Simulation summary

- PbHg4Se4Te [I-4m2], on the lattice of CdHg4Se4Te: MACE-MPA-0 (machine-learned potential) (remark: without LO-TO splitting) highest optical phonon frequency at Γ 155 cm⁻¹
- ZnSc2GeO6 [P-3m1]: rVV10 formation energy per atom -2.36 eV/atom
- ScZrRuFe [F-43m], -2.25% biaxial strain in the (001) plane: MN12-L electronic DOS in a window of about ±0.2 eV centered on the Fermi energy 0.408 states/eV per atom, average v_F 6.589 10⁵ m/s
- Sn6S3SeTe2 [C2/m]: GGA-PBEsol mean atomic volume 26.4 Å^3/atom